Simulation summary

r2SCAN gives the (301̄) face of SmEr₃S₆ (P2₁/m) (S-terminated, with 2 S, S and 2 S beneath) a surface energy of 0.7 J/m2.
r2SCAN predicts that the (0001) face of Ba₂SrTeO₆ (R3̄) (terminated by a half-occupied layer of Sr, with Ba beneath) has a surface energy of 1.1 J/m2.
r2SCAN predicts that the (110) face of Mn₂Ga₅ (P4/mbm) (MnGa₂-terminated, with 2 Ga beneath) has a surface energy of 1.1 J/m2.
r2SCAN predicts that the (010) face of Zr₄N (Cmce) (Zr-terminated, with Zr and N beneath) has a surface energy of 1.7 J/m2.